compound & symmetry & case & functional & remark & surface formation energy [J/m^2] \\
\hline
intermetallic NiCu$_5$ & C2/m & (010) surface, 11.3 Å film & r²SCAN & doubtful: it includes the strain energy of another functional's geometry & 1.84 \\
B20 PtAl & P213 & (001) surface, 7.4 Å film & PET-OMAD-S (machine-learned potential) & - & 1.55 \\
Cs$_2$PdPt$_2$Se$_4$ (cesium palladium platinum selenide) & Fmmm & (110) surface, 11.4 Å film & r²SCAN & - & 0.81 \\
ordered Ta$_{0.5}$Nb$_{0.5}$N & P$\bar{6}$m2 & (11$\bar{2}$0) surface, 4.5 Å film & GGA-PBE & - & 2.45 \\
MgZn$_2$O$_3$ (magnesium zinc oxide) & Imm2 & (010) surface, 19.6 Å film & GGA-PBE & - & 0.90 \\
rock-salt TiN & Fm-3m & (001) surface, 10.6 Å film & GGA-PBE & - & 1.23 \\
BaSSe & Cc & (010) surface, 7.4 Å film & PET-OMat-S (machine-learned potential) & - & 0.51 \\
BaN$_2$ (barium diazenide) & C2/c & (010) surface, 4.4 Å film & r²SCAN & - & 0.73 \\
BaPtAs & P213 & (001) surface, 13.4 Å film & BLYP & doubtful: it includes the strain energy of another functional's geometry & 0.45 \\
rock-salt indium mononitride & - & (110) surface, 8.2 Å film & PET-OMat-S (machine-learned potential) & - & 1.41 \\
γ-YPS & P2$_1$/c & (010) surface, 10.8 Å film & AM05 & doubtful: it includes the strain energy of another functional's geometry & 1.10 \\
intermetallic RhCo & R$\bar{3}$m & (10$\bar{1}$0) surface, 5.3 Å film & PET-OMat-S (machine-learned potential) & - & 2.23 \\